amorphous In-Zn oxide (In:Zn = 1:3), O atom (neighbours Zn at 1.94 Å (which has 3 O), Zn at 2.07 Å (4 O), In at 2.12 Å (5 O), In at 2.22 Å (6 O); 2.93 Å from the defect) at an O vacancy (charge +1; the missing O was bonded to 1 In and 3 Zn; nearest metals Zn at 1.8 Å, Zn at 2.0 Å, Zn at 2.4 Å, In at 2.6 Å and Zn at 3.1 Å)
functional: HSE06 on r²SCAN geometries
remark: a learned potential made the glass; it may ionize in a larger cell; this form is never the stable one in HSE06
spin-up minus spin-down s-electron count in the atomic PAW sphere: 0.005 electrons
p-projected spin density integrated over the atomic PAW sphere: 0.030 electrons

Br–Hg pair (neutral atoms, isolated), pair energy minus the sum of the isolated-atom energies, lowest state found
functional: scalar-relativistic MP2
remark: not checked against measurements
two-body interaction energy at 1.1 Å separation: 150.2 eV
two-body interaction energy at 1.2 Å separation: 96.14 eV
two-body interaction energy at 1.3 Å separation: 62.19 eV
two-body interaction energy at 1.4 Å separation: 40.36 eV
two-body interaction energy at 1.5 Å separation: 26.08 eV
two-body interaction energy at 1.6 Å separation: 16.62 eV

Ag6 cluster on Mo(110), most stable flat-lying geometry
functional: r²SCAN+rVV10
shortest Ag-Ag internuclear distance in the cluster: 2.84 Å
minimum distance to surface Mo atoms: 2.72 Å
Bader net charge on the supported cluster (positive = electron-deficient): -1.30 e
Hirshfeld-partitioned net spin moment on the supported cluster: 0.0 μB
cluster/support interaction energy with the isolated cluster kept at its adsorbed geometry (positive for attraction): 11.15 eV

clean (0001) face of Al2O3 in the alpha phase, intact adsorbed CF3COOH, 0.73 nm⁻² coverage
functional: r²SCAN on r²SCAN+rVV10 geometries
remark: at best metastable, as a reacted form is lower; a bond of the surface opens
adsorbate-induced vacuum level shift relative to the adsorbate-free surface: 0.63 eV